Calculated properties

Task: estimate the r²SCAN+rVV10 result for BeF₂(101̄1) (P3₁21) covered by SrF₂(110) (Fm3̄m).
Answer: work of separation 0.770 J/m², shortest distance across 1.49 Å and interface dipole -1.23 eV

Q: What does r²SCAN+rVV10 give for MnBi(101̄0) (P6₃/mmc) covered by Au(100) (Fm3̄m), lattice match 2?
A: The work of separation is 1.65 J/m², the shortest distance across is 2.65 Å and the contact potential is 0.711 eV.

Q: What does r²SCAN+rVV10 with HSE06 band edges give for monolayer MoTeSe stacked on monolayer ZrSSe?
A: The electron barrier from the lower sheet into the upper is 0.720 eV.

Q: What does r²SCAN+rVV10 give for Ba₃As₂O₈(0001) (R3̄m) covered by Cu₂O(111) (Pn3̄m)?
A: The work of separation is 0.850 J/m², the shortest distance across is 1.96 Å and the interface dipole is 3.06 eV.

Task: estimate the r2SCAN result for HgCd2ZnS4 (space group Pmn21).
Answer: volume 23.9 Å³/atom

Task: estimate the r2SCAN result for the (100) face of T2-Ta₅SiB₂.
Answer: surface energy 3.43 J/m2

Task: estimate the r²SCAN+rVV10 with HSE06 band edges result for Ga₂O₃(100) (C2/m) with a ZnAl₂Te₄(100) (I4̄) overlayer.
Answer: valence offset (film less substrate) 1.71 eV and conduction offset (film less substrate) -0.267 eV

Task: estimate the r²SCAN with HSE06 band edges result for NbC/CdSe(101̄0) (remark: this method failed a lab check: a barrier's change between two contacts on one III–V crystal; this method failed a lab check: a barrier's change between two nitrides or other such compounds on Si or Ge).
Answer: electron barrier -0.479 eV and hole barrier 1.89 eV

Task: estimate the r²SCAN+rVV10 result for Cr(110)/MoSe₂ monolayer.
Answer: unrelaxed work of separation 1.63 J/m², spacing 2.30 Å, work function of the contact 5.12 eV and change of vacuum level on adding the sheet -0.600 eV

Task: estimate the r²SCAN+rVV10 with HSE06 band edges result for Fm-3m SrO(100) on Fd-3m Ge(100).
Answer: valence offset (film less substrate) -2.44 eV and conduction offset (film less substrate) 1.66 eV

Q: What does r²SCAN+rVV10 give for Bi₄Ge₃O₁₂(110) (I4̄3d) covered by CuCl(110) (F4̄3m)?
A: The work of separation is 0.569 J/m², the shortest distance across is 1.82 Å and the interface dipole is 0.155 eV.

Q: What does r2SCAN give for tungsten molybdenum boride (WMoB) (space group Fmmm, No. 69)?
A: The volume is 12.2 Å³/atom.

Task: estimate the r²SCAN+rVV10 result for P63/mmc C(0001) on P-3m1 Sc2C(0001).
Answer: shortest distance across 2.35 Å and contact potential 0.0366 eV

Q: What does r²SCAN+rVV10 give for GaN(112̄0) (P6₃mc) covered by YMg(100) (Pm3̄m)?
A: The shortest distance across is 2.15 Å and the interface dipole is -1.63 eV.

Q: What does r²SCAN+rVV10 with HSE06 band edges give for ZnS(0001)A (P6₃mc) [4H polytype] with a SrZn₂As₂(0001) (P3̄m1) overlayer?
A: The valence offset (film less substrate) is 1.58 eV and the conduction offset (film less substrate) is -0.771 eV.

Q: What does r²SCAN+rVV10 with HSE06 band edges give for SnO₂(100) (P4₂/mnm) with a GdNbO₄(110) (C2/c) overlayer (remark: 4f levels left out)?
A: The valence offset (film less substrate) is 1.10 eV and the conduction offset (film less substrate) is 3.43 eV.